Computed values

At the r2SCAN level, O_i migration in Ta4N5 in I4/m (remark: not checked against measurements) shows a classical energy barrier to three-dimensional migration (no ZPE) of 2.49 eV and an E_m (3D diffusion, with ZPE) of 2.46 eV.
At the r2SCAN on r2SCAN+rVV10 geometries level, an unsupported (110) slab of rutile SnO2 (space group P42/mnm) containing 6 cation layers (2×1 cell, bare, doped with 2 In for Sn and 1 O vacancy per 43 Å² cell, dopants in the second cation layer) (remark: not checked against measurements) shows a solution energy (taking up bixbyite In2O3 and giving off rutile SnO2) of 1.079 eV per In and a change in vacuum-level offset upon doping (face nearer the dopants minus far face) of -0.03 eV.
According to LDA, a bilayer of SnSSe (S-Sn-Se from the bottom) on SnS2 sliding from AbC AbC to AbC BcA stacking (sites lettered from the bottom, anions in capitals, strained to a common lattice) (remark: not checked against measurements) has a lattice constant a of 3.656 Å, a Δ(V_vac,top − V_vac,bottom) of -3.2 mV, a switchable 2D polarisation (half the magnitude of the change in vertical dipole per unit area) of 0.014 pC/m, a barrier for layer sliding away from the AbC AbC registry of 37.07 meV per unit cell, an energy barrier per unit area for interlayer sliding away from AbC AbC stacking of 3.202 meV Å⁻² and an E_b for sliding from AbC BcA stacking of 8.38 meV per unit cell.
At the LAK ΔSCF on r2SCAN geometries level, a Ti atom (bonded to 1 H at 1.76 Å and 6 N at 2.12 to 2.20 Å; bonded to the added H; 4.2 Å into the electrode from the electrode's outer plane against the amorphous HfO2) at interstitial H (3.2 Å into the electrode from the electrode's outer plane against the amorphous HfO2) in a stack of a-HfO2/a-SiO2 between TiN(001) electrodes with 1.7 extra O atoms per nm² (remark: atoms' shifts narrowly missed their lab check; one small model of the interface; the stack has a lower, rebuilt form) shows a Ti 2p3/2 BE (vs. E_F, calibrated to one measured line) of 454.86 eV and a Ti 2p XPS peak shift on the binding-energy scale, measured from the mean position inside the defect-free electrode of -0.14 eV.
At the r2SCAN+rVV10 level, the ligand transfer O* + TiF4 → O-TiF3* + F*, which hands F to a top Zr atom (originally bonded to 6 O) on bare monoclinic ZrO2(-111) (1.33 nm² cell) (remark: not checked against measurements) shows a forward activation barrier starting from the adsorbed reactant of 0.34 eV, an apparent activation barrier relative to the separated reactants of -2.63 eV, an energy barrier for the back reaction of 0.15 eV and an overall activation energy, taken as the largest climb from any state to a later one of 0.34 eV.
According to PBEsol, Re cluster with 4 atoms on Ag(111) (lowest form found, unreacted with the surface) (remark: the same calculation in r2SCAN+rVV10 missed its lab check) has a binding energy per atom relative to isolated adatoms (positive = bound) of 3.07 eV, a binding energy of one atom to the rest of the adsorbed cluster, relative to an isolated adatom (positive if bound) of 4.45 eV, an energy per atom relative to the bulk metal of 3.25 eV, a mean adsorption energy per atom relative to free atoms (positive = exothermic) of 5.54 eV and a binding energy relative to separate adsorbed clusters of 2 and 2 atoms (positive if bound) of 4.88 eV.
According to HSE06, B on Mg's site next to interstitial H in MgO in Fm-3m (charge +1, spin 1/2, about Cs symmetry, nucleus: O with 5 Mg at 1.99 to 2.07 Å, 2.79 Å from the atom with the most spin, mean of 2 alike) (remark: this charge is never the stable one) has an integrated p spin density inside the atomic PAW sphere of 0.019 electrons.
According to HSE06, the (Ge_Al–H_i) defect complex in 2H-aluminum nitride (charge +1, spin 1/2, about Cs symmetry, nucleus: Al with 4 N at 1.88 to 1.90 Å, 3.96 Å from the atom with the most spin) (remark: this charge is never the stable one; the isotropic part lacks core polarization) has a smallest-magnitude principal component of A(²⁷Al) of 25.4 MHz, an intermediate-magnitude principal component of A(²⁷Al) of 25.5 MHz and a largest-magnitude principal value of the ²⁷Al hyperfine tensor of 33.9 MHz.
At the PBEsol level, one Ti adatom at the A step of Hf(0001), the step with a square microfacet (remark: the same calculation in r2SCAN+rVV10 missed its lab check on metal adatoms) shows an E_ads(step foot) relative to the gas-phase atom (negative = exothermic) of -5.322 eV.
According to ωB97M-V/C-PCM//B3LYP-D4, the aqueous cleavage of the Ge-Si bond of GeH(SiH3)(OH)-SiH3 (a cluster model of SiGe) by water (helped by NH3) (3 further explicit waters, etchant at 1 mol/L, associative path) (remark: this method missed its lab check; the change with temperature is unreliable; ωB97M-V's barriers for Ge and SiGe are far above those from measured etch rates) has a log₁₀(k_TST/s⁻¹) per bond (80 °C, [etchant] = 1 M) of -7.6.
At the r2SCAN+rVV10 level, the band of the symmetric C-H stretch of CH3 bonded to N (one mode per cell) at the reacting site after the step O-HfCl3* + MeNH2 → O-HfCl2(NHMe)* + HCl (earlier: HfCl4 binds at O-H and loses Cl as HCl) on hydroxylated (101) face of α-cristobalite SiO2 with 4.9 OH nm⁻² present as single silanols (1.6 nm² cell) (remark: not checked against measurements; the product may have lower forms) shows an infrared band strength per cell for out-of-plane polarisation of 6.7 km/mol.
At the r2SCAN on r2SCAN+rVV10 geometries level, an N atom (in C8H24N4Ta; bonded to 2 C and Ta, and to Hf of the surface) of the adsorbed product of the step O-H* + Ta(NMe2)5 → O-Ta(NMe2)4* + HNMe2 on hydroxyl-covered m-HfO2(-111) with terminal OH at 2.3/nm², bridging OH at 2.3/nm² and H2O at 2.3/nm² (coverage 0.76 per nm²) (remark: the product may have lower forms) shows a ground-state partial charge on N from Bader analysis of -1.29 e, a Bader atomic charge q(N) in the core-hole final state, hole charge counted of -1.20 e and a core-hole-induced increase in the adsorbate's Bader electron count (overestimates CT) of 0.22.
According to r2SCAN, an O atom (bonded to 2 Ga and 1 Zn; 2.40 Å from the defect) at an O vacancy holding one H (charge +1; as H on metal; the missing O was bonded to 1 Ga and 3 Zn; nearest metals Ga at 1.7 Å, Zn at 2.0 Å, Zn at 2.1 Å, Zn at 2.6 Å and Zn at 3.4 Å) in In-Ga-Zn oxide (amorphous, 1:3:6 metal atomic ratio) (remark: not checked against measurements; a learned potential made the glass; without the cell's charged background, about 0.2 eV higher per unit of positive charge; with the core hole its sign may differ) has an O 1s BE shift (initial state only) vs. mean O BE of the defect-free film of -0.21 eV and an O 1s binding energy shift in the initial-state approximation, relative to the same atom without the defect of -0.02 eV.
At the r2SCAN+rVV10 level, a 3-atom Mg cluster on clean beta-phase Si3N4(0001) (lowest flat-lying form) (remark: the surface is metastable, as it has a lower form) shows a d_min(Mg-Mg) in the cluster of 3.50 Å, a shortest bond length to surface N of 2.08 Å, a net atomic charge summed over the cluster, Bader method of 4.99 e, a cluster-projected net spin moment, Hirshfeld scheme of 0.0 Bohr magnetons and an adhesion energy of the cluster to the support, without cluster relaxation energy (positive = attractive) of 10.00 eV.
At the r2SCAN+rVV10 on rescaled rev-vdW-DF2 geometries level, subsurface interstitial F under the Si-terminated PtSi(011) surface (axes b < a < c, the most weakly bound atom of an adsorbed layer of 5.1 F atoms/nm² (4 per cell), with the others left on the surface, most stable site up to 2.37 Å deep) (remark: the same calculation in rev-vdW-DF2 missed its lab check on pure metals) shows an energy relative to the F adatom of 3.39 eV.
At the PBEsol level, titanium disilicide in P6222 (C40 structure, in tension along [10-10], other stresses relaxed) (remark: the same calculation in r2SCAN missed its lab check) shows an ideal tensile strength σ_ideal at the first Cauchy stress maximum of 24.4 GPa.
According to r2SCAN+rVV10, a surface Ru atom (bonded to 9 Ru, and to 2 C of the adsorbate; 0.1 Å above the adsorbate-free surface's top heavy atom) beside intact adsorbed CoCp2 on bare Ru(0001) (coverage 0.99 per nm²) (remark: may be in another magnetic state) has a shortest Ru–Ru bond length of 2.62 Å, a max. Ru-Ru bond distance of 2.73 Å, a shortest Ru(surface)–C(adsorbate) bond length of 2.43 Å and a longest Ru–C bond length to the adsorbate of 2.45 Å.
At the LAK on r2SCAN geometries level, the O atom (of those within 4 Å) whose 1s level changes most at interstitial H (charge -1) in amorphous In-Ga-Zn oxide (In:Ga:Zn = 1:4:1) (remark: such values missed their lab check; a learned potential made the glass; some sites include a lasting rearrangement of the glass; most sites probably have a lower form) shows a mean magnitude of the ¹⁷O quadrupolar coupling constant C_Q over 32 sites of 4.21 MHz, a minimum absolute nuclear quadrupole coupling constant C_Q of oxygen-17 among 32 sites of 1.67 MHz, a 32-site maximum of the magnitude of C_Q = eQV_zz/h for O-17 of 5.87 MHz, a 1σ width of the distribution of oxygen-17 quadrupolar coupling (C_Q) magnitudes over 32 sites of 1.11 MHz, an unsigned ¹⁷O QCC (C_Q), avg. of the 6 O(2 Ga, 1 Zn) sites of 4.87 MHz and a mean magnitude of the nuclear quadrupole coupling constant C_Q of ¹⁷O over the 4 sites bonded to 3 Ga of 4.86 MHz.
At the r2SCAN molecular dynamics level, the recoil ejection of AlF2 from the surface of reconstructed OH-terminated amorphous Al2O3 surface with 1.8 HF/nm² added (kick along the outward normal to the group AlF2 as a whole, which has 2 Al-O bonds to the surface and whose Al lies 1.68 Å below the highest atom, 1.11 nm² cell at 0 K, one trajectory after a recoil of 18.77 eV) (remark: may be off, as the trajectory didn't conserve energy well; a learned potential made the glass) shows a potential energy change at 7.25 fs of 1.28 eV, a potential energy change at 14.61 fs of 3.23 eV, a potential energy change at 22.21 fs of 5.04 eV, a potential energy change at 30.25 fs of 6.61 eV, a potential energy change at 40.46 fs of 8.37 eV and a potential energy change at 50.96 fs of 9.82 eV.
According to harmonic transition-state theory on optB88-vdW//rev-vdW-DF2, splitting of IrCl(CO)3* into IrCl(CO)2* and CO* on the (111) face of iridium with preadsorbed oxygen at 7.8 × 10¹⁴ cm⁻² (1.03 nm² cell) (remark: the same calculation in rev-vdW-DF2 missed its lab check on clean surfaces' barriers; the layer rearranges into a higher form than its reference, and a lower one may exist; may be too fast, as any rise to the separated fragments isn't counted) has a log10 of the rate constant of the forward reaction in s⁻¹ at 200 °C of 8.6, a log10 of the rate constant of the forward reaction in s⁻¹ at 300 °C of 9.3, a log10 of the rate constant of the forward reaction in s⁻¹ at 400 °C of 9.8 and a log10(s_r) at 300 °C, with s_r the reactive sticking coefficient without blocking by the layer of 0.0.
According to ωB97M-V/C-PCM//B3LYP-D4, aqueous Si-Si bond oxidation with H2O2 as the oxidant in the Si(OH)3-Si(SiH3)(GeH3)2 cluster used to model SiGe (3 further explicit waters, etchant at 1 mol/L, multistep oxidation) (remark: this method missed its lab check) has a Gibbs energy of activation at 25 °C taken as the largest increase from the reactants or any preceding minimum of 100.2 kJ/mol and a log₁₀(k_TST/s⁻¹) per bond (25 °C, [etchant] = 1 M) of -4.8.
At the ωB97M-V/SMD//B3LYP-D4 level, the aqueous cleavage of the Si-Si bond of SiH2-SiH2 in the ring SiH2(SiH2)4 (a cluster model of amorphous silicon) by HF (3 further explicit waters, etchant at 1 mol/L, direct path with no adduct) (remark: this method missed its lab check) shows a ΔE‡_elec(gas) contribution to ΔG‡ (25 °C) of 90.9 kJ/mol, a continuum solvation term of the activation Gibbs energy ΔG‡ at 25 °C of -37.0 kJ/mol, a ZPE contribution to ΔG‡ at 25 °C of 0.0 kJ/mol, a thermal enthalpy term in the activation free energy at 25 °C of 1.2 kJ/mol and a −TΔS contribution to ΔG‡ at 25 °C of 48.4 kJ/mol.
At the r2SCAN+rVV10//rev-vdW-DF2 level, SiH2CH3 adsorbed on Ni/Si-terminated NiSi(111) precovered with 1.9 acac per nm² (1.54 nm² cell, acac: acetylacetonate) (remark: the same calculation in rev-vdW-DF2 missed its lab check on clean surfaces) shows a formation energy relative to CH4(g), SiH4(g) and H2(g) of -0.70 eV.
At the CCSD(T)//ωB97X-D3(BJ) level, Al(NH2)Cl2 + NH3 → Al(NH2)2Cl + HCl (gas-phase protonolysis) shows an enthalpy of reaction at 298 K of 64.4 kJ/mol.